With DFT-r2SCAN, we obtain for Sc2ZrNbN4 (P2/m, no. 10) an unscreened plasma frequency of 5.75 eV, a Fermi velocity vF (rms) of 6.74 ×10⁵ m/s, a product of electrical resistivity ρ and carrier mean free path λ of 10.5 ×10⁻¹⁶ Ω m², an ωp,min of 4.86 eV, a maximum plasma frequency of 6.34 eV and a product of resistivity and electron mean free path along the most favourable axis of 9.06 ×10⁻¹⁶ Ω m². With DFT-r2SCAN, we obtain for Sr2RhPtAl4 (Amm2) an unscreened plasma frequency of 4.01 eV, a Fermi velocity vF (rms) of 5.57 ×10⁵ m/s, a product of electrical resistivity ρ and carrier mean free path λ of 18.1 ×10⁻¹⁶ Ω m², an ωp,min of 3.01 eV, a maximum plasma frequency of 4.73 eV and a product of resistivity and electron mean free path along the most favourable axis of 13.6 ×10⁻¹⁶ Ω m². Calculations on HoTl3 (Pm-3m, no. 221) with DFT-r2SCAN yield an unscreened plasma frequency of 6.63 eV, a Fermi velocity vF (rms) of 9.75 ×10⁵ m/s and a product of electrical resistivity ρ and carrier mean free path λ of 11.8 ×10⁻¹⁶ Ω m². Calculations on RhPd2In4 (I4/mmm, no. 139) with DFT-r2SCAN yield an unscreened plasma frequency of 6.12 eV, a Fermi velocity vF (rms) of 7.36 ×10⁵ m/s, a product of electrical resistivity ρ and carrier mean free path λ of 10.4 ×10⁻¹⁶ Ω m², an ωp,min of 5.92 eV, a maximum plasma frequency of 6.50 eV and a product of resistivity and electron mean free path along the most favourable axis of 9.79 ×10⁻¹⁶ Ω m². Calculations on Ni4Cu3Zn2 (C2/m, no. 12) with DFT-r2SCAN yield an unscreened plasma frequency of 5.17 eV, a Fermi velocity vF (rms) of 4.83 ×10⁵ m/s, a product of electrical resistivity ρ and carrier mean free path λ of 10.0 ×10⁻¹⁶ Ω m², an ωp,min of 4.69 eV, a maximum plasma frequency of 5.99 eV and a product of resistivity and electron mean free path along the most favourable axis of 7.98 ×10⁻¹⁶ Ω m². Calculations on In3SnO6 (R-3, no. 148) with DFT-r2SCAN yield an unscreened plasma frequency of 3.58 eV, a Fermi velocity vF (rms) of 8.89 ×10⁵ m/s, a product of electrical resistivity ρ and carrier mean free path λ of 34.8 ×10⁻¹⁶ Ω m², an ωp,min of 3.51 eV, a maximum plasma frequency of 3.62 eV and a product of resistivity and electron mean free path along the most favourable axis of 34.2 ×10⁻¹⁶ Ω m². With DFT-r2SCAN, we obtain for ZrPt2 (I4/mmm, no. 139) an unscreened plasma frequency of 4.37 eV, a Fermi velocity vF (rms) of 5.13 ×10⁵ m/s, a product of electrical resistivity ρ and carrier mean free path λ of 14.9 ×10⁻¹⁶ Ω m², an ωp,min of 3.95 eV, a maximum plasma frequency of 4.56 eV and a product of resistivity and electron mean free path along the most favourable axis of 14.3 ×10⁻¹⁶ Ω m². Calculations on Ta2NbAu2 (I4/mmm, no. 139) with DFT-r2SCAN yield an unscreened plasma frequency of 4.11 eV, a Fermi velocity vF (rms) of 4.25 ×10⁵ m/s, a product of electrical resistivity ρ and carrier mean free path λ of 13.0 ×10⁻¹⁶ Ω m², an ωp,min of 3.35 eV, a maximum plasma frequency of 4.44 eV and a product of resistivity and electron mean free path along the most favourable axis of 11.2 ×10⁻¹⁶ Ω m². Calculations on BaAg4Au8 (I4/mmm, no. 139) with DFT-r2SCAN yield an unscreened plasma frequency of 4.63 eV, a Fermi velocity vF (rms) of 8.75 ×10⁵ m/s, a product of electrical resistivity ρ and carrier mean free path λ of 21.1 ×10⁻¹⁶ Ω m², an ωp,min of 4.56 eV, a maximum plasma frequency of 4.66 eV and a product of resistivity and electron mean free path along the most favourable axis of 21.0 ×10⁻¹⁶ Ω m². Calculations on MgTaB4 (Immm) with DFT-r2SCAN yield an unscreened plasma frequency of 5.56 eV, a Fermi velocity vF (rms) of 7.93 ×10⁵ m/s, a product of electrical resistivity ρ and carrier mean free path λ of 13.2 ×10⁻¹⁶ Ω m², an ωp,min of 4.14 eV, a maximum plasma frequency of 6.38 eV and a product of resistivity and electron mean free path along the most favourable axis of 10.1 ×10⁻¹⁶ Ω m². Calculations on BaMgPtAg (R3m, no. 160) with DFT-r2SCAN yield an unscreened plasma frequency of 3.85 eV, a Fermi velocity vF (rms) of 6.98 ×10⁵ m/s, a product of electrical resistivity ρ and carrier mean free path λ of 25.0 ×10⁻¹⁶ Ω m², an ωp,min of 2.71 eV, a maximum plasma frequency of 4.31 eV and a product of resistivity and electron mean free path along the most favourable axis of 21.5 ×10⁻¹⁶ Ω m². Calculations on Hf2Rh3In2 (R-3m, no. 166) with DFT-r2SCAN yield an unscreened plasma frequency of 3.54 eV, a Fermi velocity vF (rms) of 5.69 ×10⁵ m/s, a product of electrical resistivity ρ and carrier mean free path λ of 23.6 ×10⁻¹⁶ Ω m², an ωp,min of 3.31 eV, a maximum plasma frequency of 3.94 eV and a product of resistivity and electron mean free path along the most favourable axis of 18.7 ×10⁻¹⁶ Ω m². Calculations on Nb2VRu3 (P4/mmm, no. 123) with DFT-r2SCAN yield an unscreened plasma frequency of 4.68 eV, a Fermi velocity vF (rms) of 3.59 ×10⁵ m/s, a product of electrical resistivity ρ and carrier mean free path λ of 8.87 ×10⁻¹⁶ Ω m², an ωp,min of 3.31 eV, a maximum plasma frequency of 5.24 eV and a product of resistivity and electron mean free path along the most favourable axis of 7.37 ×10⁻¹⁶ Ω m². Calculations on EuNiAl4Si2 (P4/mmm, no. 123) with DFT-r2SCAN yield an unscreened plasma frequency of 3.46 eV, a Fermi velocity vF (rms) of 5.68 ×10⁵ m/s, a product of electrical resistivity ρ and carrier mean free path λ of 25.2 ×10⁻¹⁶ Ω m², an ωp,min of 3.05 eV, a maximum plasma frequency of 3.65 eV and a product of resistivity and electron mean free path along the most favourable axis of 23.3 ×10⁻¹⁶ Ω m². With DFT-r2SCAN, we obtain for Sr2CaMg5 (I4/mmm) an unscreened plasma frequency of 4.30 eV, a Fermi velocity vF (rms) of 5.38 ×10⁵ m/s, a product of electrical resistivity ρ and carrier mean free path λ of 15.3 ×10⁻¹⁶ Ω m², an ωp,min of 4.10 eV, a maximum plasma frequency of 4.40 eV and a product of resistivity and electron mean free path along the most favourable axis of 15.3 ×10⁻¹⁶ Ω m². Calculations on Cu3Au2Zn6 (Imm2, no. 44) with DFT-r2SCAN yield an unscreened plasma frequency of 6.36 eV, a Fermi velocity vF (rms) of 9.73 ×10⁵ m/s, a product of electrical resistivity ρ and carrier mean free path λ of 12.2 ×10⁻¹⁶ Ω m², an ωp,min of 5.67 eV, a maximum plasma frequency of 7.20 eV and a product of resistivity and electron mean free path along the most favourable axis of 9.85 ×10⁻¹⁶ Ω m². Calculations on Cu2AuGeS4 (I-42m, no. 121) with DFT-r2SCAN yield an unscreened plasma frequency of 2.53 eV, a Fermi velocity vF (rms) of 2.53 ×10⁵ m/s, a product of electrical resistivity ρ and carrier mean free path λ of 21.7 ×10⁻¹⁶ Ω m², an ωp,min of 2.33 eV, a maximum plasma frequency of 2.63 eV and a product of resistivity and electron mean free path along the most favourable axis of 19.7 ×10⁻¹⁶ Ω m². With DFT-r2SCAN, we obtain for CaZnAl3 (I-4m2, no. 119) an unscreened plasma frequency of 4.72 eV, a Fermi velocity vF (rms) of 9.48 ×10⁵ m/s, a product of electrical resistivity ρ and carrier mean free path λ of 22.4 ×10⁻¹⁶ Ω m², an ωp,min of 2.87 eV, a maximum plasma frequency of 5.42 eV and a product of resistivity and electron mean free path along the most favourable axis of 17.5 ×10⁻¹⁶ Ω m². Calculations on Ca3Ni2Si4 (C2/m, no. 12) with DFT-r2SCAN yield an unscreened plasma frequency of 3.48 eV, a Fermi velocity vF (rms) of 4.51 ×10⁵ m/s, a product of electrical resistivity ρ and carrier mean free path λ of 19.7 ×10⁻¹⁶ Ω m², an ωp,min of 2.51 eV, a maximum plasma frequency of 4.44 eV and a product of resistivity and electron mean free path along the most favourable axis of 12.5 ×10⁻¹⁶ Ω m². Calculations on Sc3Ag2 (P4/mmm, no. 123) with DFT-r2SCAN yield an unscreened plasma frequency of 3.36 eV, a Fermi velocity vF (rms) of 3.41 ×10⁵ m/s, a product of electrical resistivity ρ and carrier mean free path λ of 17.1 ×10⁻¹⁶ Ω m², an ωp,min of 1.47 eV, a maximum plasma frequency of 3.99 eV and a product of resistivity and electron mean free path along the most favourable axis of 12.6 ×10⁻¹⁶ Ω m². With DFT-r2SCAN, we obtain for Zr5Al (Cmmm, no. 65) an unscreened plasma frequency of 3.10 eV, a Fermi velocity vF (rms) of 2.61 ×10⁵ m/s, a product of electrical resistivity ρ and carrier mean free path λ of 14.5 ×10⁻¹⁶ Ω m², an ωp,min of 3.04 eV, a maximum plasma frequency of 3.13 eV and a product of resistivity and electron mean free path along the most favourable axis of 13.2 ×10⁻¹⁶ Ω m². Calculations on Ni6Al2B (Fm-3m, no. 225) with DFT-r2SCAN yield an unscreened plasma frequency of 3.54 eV, a Fermi velocity vF (rms) of 3.00 ×10⁵ m/s and a product of electrical resistivity ρ and carrier mean free path λ of 13.6 ×10⁻¹⁶ Ω m². Calculations on K3NpV2S6 (C2/m) with DFT-r2SCAN yield an unscreened plasma frequency of 0.32 eV, a Fermi velocity vF (rms) of 0.42 ×10⁵ m/s, a product of electrical resistivity ρ and carrier mean free path λ of 214 ×10⁻¹⁶ Ω m², an ωp,min of 0.26 eV, a maximum plasma frequency of 0.35 eV and a product of resistivity and electron mean free path along the most favourable axis of 168 ×10⁻¹⁶ Ω m². With DFT-r2SCAN, we obtain for PdCu2Au (Fm-3m, no. 225) an unscreened plasma frequency of 6.64 eV, a Fermi velocity vF (rms) of 8.90 ×10⁵ m/s and a product of electrical resistivity ρ and carrier mean free path λ of 10.3 ×10⁻¹⁶ Ω m².